Computed values

r2SCAN+rVV10 gives Ba4Sb2N in I4/mmm, no. 139 an optical reflectivity R at 450 nm of 31 %, an optical reflectivity R at 550 nm of 33 %, an optical reflectivity R at 633 nm of 27 % and an optical reflectivity R at 650 nm of 26 %.

r2SCAN+rVV10 gives La4Ir2Ag in R-3m, no. 166 an optical reflectivity R at 450 nm of 37 %, an optical reflectivity R at 550 nm of 44 %, an optical reflectivity R at 633 nm of 53 % and an optical reflectivity R at 650 nm of 54 %.